DFT results

We ran r2SCAN meta-GGA on cubic Cs2ZrI6 [Fm-3m] and found that its a is 11.82 Å, its mass per unit volume is 4.497 g/cc, its ⟨d_NN⟩ is 3.165 Å and its shortest interatomic distance is 2.874 Å. In the lab, Cs2ZrI6 (Fm-3m) shows a = 11.613 Å (K2PtCl6 type).

When a Fe dopant on a Ge site in argutite (GeO2) (sublattice concentration 1/8) is calculated with r2SCAN+rVV10, the calculated largest eigenvalue gap in the neighborhood of the Fermi level is 0.994 eV and the calculated highest occupied to lowest unoccupied eigenvalue gap is 0.994 eV. Experimentally, undoped GeO2 (rutile, P42/mnm) has a band gap of 4.68 eV.

We ran PBE+D3(BJ) on cubic ZnCd3Se4 [P-43m] and found that its ω_max(Γ) of the simulation cell is 218.0 cm^-1 and its ΔE_mix vs. F-43m CdSe and F-43m ZnSe is 3.912 meV atom⁻¹.

We ran GGA-PBEsol on In3Al4GaAs8 [Amm2] and found that its m_h* (harmonic average over directions) is 0.142 m0.

We ran GGA-PBEsol on the (11-20) surface of CaZrO3 [P3m1] (5.3 Å film) and found that its calculated band gap E_g is 3.50 eV.

We ran rSCAN on the neutral Ge vacancy (next to 3 Ge and 1 Si) in trigonal Ge3Si2C [P3m1] (pure-element reservoirs, 24-atom supercell) (remark: doubtful: it includes the strain energy of another functional's geometry) and found that its E_f is 1.90 eV.

When a Zn dopant on a Co site in tetragonal RhCoAl2 [P4/mmm] (x_Zn = 25%) is calculated with GGA-PBE, the electronic density of states near the Fermi level (within about 0.4 eV) is 0.425 states/eV per atom, the DOS spin polarization near E_F is 6.96 %, the net μ_spin per cell is 1.47 Bohr magnetons and the max. atomic spin moment m_s is 0.514 Bohr magnetons.

We ran GGA-PBEsol on a (11-20) slab of hexagonal MgBi [P-6m2] (7.3-Å-thick slab) and found that its ⟨d_NN⟩ is 3.045 Å, its film thickness (nucleus to nucleus) is 5.849 Å and its shortest interatomic distance is 3.010 Å.

When monoclinic W3MoTe3Se5 [Pm] is calculated with r2SCAN meta-GGA (remark: doubtful: it includes the strain energy of another functional's geometry), the enthalpy of formation is -0.41 eV atom⁻¹.

When the (010) surface of Ta2AsP [Imm2] (10.1 Å film) is calculated with DFT-LDA, the work function Φ is 4.91 eV.

We ran GGA-PBE on a sheet of rhombohedral In2SeS [R3m] (1-layer slab) (remark: doubtful) and found that its E_vac − E_CBM is 4.58 eV.

When Al5InP2As3Sb [P1] is calculated with GGA-PBEsol, the m_h* (harmonic average over directions) is 0.277 m0.

When the neutral Pd vacancy in trigonal PtPdSi [P31m] (pure-element reservoirs, 27-atom supercell) is calculated with DFT-LDA (remark: doubtful: it includes the strain energy of another functional's geometry), the E_f is 1.74 eV.

When a (110) slab of cubic Ti2MoAl [Fm-3m] (8.9-Å-thick slab) is calculated with DFT-LDA, the work function Φ is 4.68 eV.

We ran GGA-PBE on a (100) slab of tetragonal Si3C2Ge [I-4m2] (6.6-Å-thick slab) and found that its surface formation energy is 1.18 J/m^2.

When hexagonal MoN [P63/mmc] is calculated with LAK, the electronic density of states near the Fermi level (within about 0.4 eV) is 0.401 states/eV per atom.